r2SCAN meta-GGA run on Zr2Co2Sn in Cmmm, orthorhombic finished: magnetic moment = 0.00 μB per atom
r2SCAN meta-GGA run on Ba3Mg4Si4 in Immm, orthorhombic finished: elastic constant (C11) = 88.4 GPa, elastic constant (C12) = 29.6 GPa, elastic constant (C13) = 24.1 GPa, elastic constant (C22) = 83.9 GPa, elastic constant (C23) = 13.4 GPa, elastic constant (C33) = 107 GPa
r²SCAN shifted to the HSE06 gap run on Ca3Pm2UN6 in C2/m, monoclinic finished: refractive index at 589 nm (perpendicular to the ab plane) = 2.68, refractive index at 589 nm (along a) = 2.85, refractive index at 589 nm (along b) = 2.86
r²SCAN+rVV10 run on (C4H10O2N)Cl·H2O in P1, triclinic finished: hole mass (at 9° from [11−1]) = 7.7 m_e, hole mass (at 21° from [101]) = 37 m_e
HSE06 hybrid DFT run on YbYS3 in Cmcm, orthorhombic finished: theoretical least direct gap = 1.69 eV
r2SCAN meta-GGA run on Nb2VFe in P4/mmm, tetragonal finished: mean interband ε2 from 800 to 2500 nm = 59
r2SCAN meta-GGA run on CaIr2Zn3 in Cmcm finished: states at the Fermi level = 0.41 per eV per atom
r2SCAN meta-GGA run on LaScS2 in R-3m finished: elastic constant (C11) = 151 GPa, elastic constant (C12) = 41.7 GPa, elastic constant (C13) = 80.0 GPa, elastic constant (C33) = 132 GPa, elastic constant (C44) = 74.2 GPa, elastic constant (C14) = 28.5 GPa
r²SCAN+rVV10 run on BaAgS5 in C2/c finished: plasma frequency = 1.02 eV, rms Fermi velocity = 2.72 ×10⁵ m/s, resistivity times mean free path = 142 ×10⁻¹⁶ Ω m², lowest plasma frequency = 0.40 eV, highest plasma frequency = 1.60 eV, resistivity times mean free path along best axis = 62.7 ×10⁻¹⁶ Ω m²
r2SCAN meta-GGA run on Ni2Cu3 in R-3m, rhombohedral finished: nearest neighbours (Ni–Ni) = 2.43 Å, nearest neighbours (Cu–Cu) = 2.49 Å
r²SCAN+U+rVV10 run on TiRuCl6 in P31m, trigonal finished: mean Bader basin volume (Ti) = 8.3 Å³, mean Bader basin volume (Ru) = 13.6 Å³, mean Bader basin volume (Cl) = 27.3 Å³
r²SCAN+U run on magnesiochromite (magnesium chromite) finished: field gradient Vzz (Mg) = 0.124 ×10²¹ V/m², field gradient's asymmetry (Mg) = 0.99, quadrupole coupling size (Mg) = 0.599 MHz, highest NQR line (Mg) = 0.159 MHz, field gradient Vzz (Cr) = -0.86 ×10²¹ V/m², field gradient's asymmetry (Cr) = 0.29
r2SCAN meta-GGA run on Ca2NiPtP2 in Pmc21, orthorhombic finished: colour CIELAB (L*) = 74, colour CIELAB (a*) = -2, colour CIELAB (b*) = 6, colour CIELAB (C*) = 6
r²SCAN+U run on MnF3 in Pbam finished: electron density of states mass = 0.74 m_e, effective density of conduction states at 300 K = 1.6e+19 per cm³, distance to the next conduction band of its spin = 1.74 eV, distance to the conduction bottom of the other spin = 3.17 eV, hole mass = 1.9 m_e, hole density of states mass = 3.8 m_e
r2SCAN meta-GGA run on CsRbCO3 in C2/c, monoclinic finished: electron mass (at 8° from c) = 0.37 m_e, electron mass (across that direction) = 0.61 m_e
HSE06 hybrid DFT run on K4IBr2Cl in Imma, orthorhombic finished: theoretical least direct gap = 5.19 eV, theoretical band gap with spin-orbit coupling = 4.96 eV, theoretical least direct gap with spin-orbit coupling = 4.96 eV
r²SCAN+U run on RbCe2O4 in Cmcm, orthorhombic finished: site moments (Ce) = 0.48 μB
r2SCAN meta-GGA run on Zr6FeCo in Amm2 finished: mean Bader basin volume (Zr) = 19.6 Å³, mean Bader basin volume (Fe) = 21.3 Å³, mean Bader basin volume (Co) = 21.2 Å³
r²SCAN+U run on Na4MnSbO6 in P1 finished: volume = 11.4 Å³ per atom
r²SCAN+rVV10 run on C6H4N2S3 in Cc, monoclinic finished: hole mass (along b) = 5.6 m_e, hole mass (at 15° from the normal to the bc plane) = 11 m_e, hole mass (at 15° from c) = 22 m_e
r²SCAN+U run on SrNi2(PO4)2 in R-3 finished: quadrupole coupling size (Ni) = 0.707 MHz, highest NQR line (Ni) = 0.353 MHz, field gradient Vzz (P) = -3.15 ×10²¹ V/m², field gradient's asymmetry (P) = 0.00
r²SCAN+rVV10 run on C20H16N2O2 in P-1 finished: elastic constant (C45) = -1.0 GPa, elastic constant (C46) = 6.9 GPa, elastic constant (C56) = -5.8 GPa
r²SCAN+U run on Fr2PuF6 in P-3m1, trigonal finished: site moments (Pu) = 3.51 μB
r2SCAN meta-GGA run on MnRh3Al2 in P4/mmm, tetragonal finished: electrons per atom (filled shells, Mn 3d) = 5.5, band centre from the Fermi level (filled shells, Mn 3d) = -2.66 eV, electrons per atom (filled shells, Rh 4d) = 8.5, band centre from the Fermi level (filled shells, Rh 4d) = -2.89 eV, electrons per atom (filled shells, Al 3p) = 2.1, band centre from the Fermi level (filled shells, Al 3p) = -4.21 eV
r2SCAN meta-GGA run on V4WMn in P2/m, monoclinic finished: states at the Fermi level per eV per atom of its element (V 3d) = 0.86, states at the Fermi level per eV per atom of its element (W 5d) = 0.33, states at the Fermi level per eV per atom of its element (Mn 3d) = 0.36
r²SCAN+rVV10 run on Ta2NiTeSe4 in Cmcm, orthorhombic finished: formation energy = -0.74 eV per atom
r2SCAN meta-GGA run on PdPtIn2 in P4/mmm, tetragonal finished: permittivity at 633 nm (ε1) = -3.8, permittivity at 633 nm (ε2) = 10
r2SCAN meta-GGA run on Au3Zn2Sn2 in C2/m, monoclinic finished: states at Fermi level with spin-orbit coupling = 0.32 per eV per atom
r2SCAN meta-GGA run on Eu3In2O7 in Cmc21, orthorhombic finished: resistivity times mean free path along worst axis = 204 ×10⁻¹⁶ Ω m², spin polarisation of current = 100 %
r2SCAN meta-GGA run on Yb4Al6PoO12 in I-43m finished: nearest neighbours (Al–O) = 1.75 Å, nearest neighbours (Yb–O) = 2.29 Å, nearest neighbours (Yb–Po) = 3.16 Å
r2SCAN meta-GGA run on thallium metaphosphate in P21/c, monoclinic finished: mean Bader charge (Tl) = 0.85 e, mean Bader charge (P) = 3.84 e, mean Bader charge (O) = -1.56 e
r²SCAN+rVV10 run on C4H10N2 in P21/c, monoclinic finished: nearest neighbours (H–N) = 1.03 Å, nearest neighbours (C–H) = 1.09 Å